[r2SCAN+rVV10] clean (111) surface of iridium, surface Ir atom (bonded to 9 Ir, and to Al of the adsorbate; level with the adsorbate-free surface's top heavy atom; one of 2 alike) beside reacted AlHMe2 (split into CH3Al (on Ir), H (on Ir) and CH3 (on Ir)), surface coverage 0.98 nm⁻² (remark: other products may be lower): shortest bond length Ir-Ir = 2.65 Å, longest bond length Ir-Ir = 2.82 Å, bond length Ir-Al (to the adsorbate) = 2.48 Å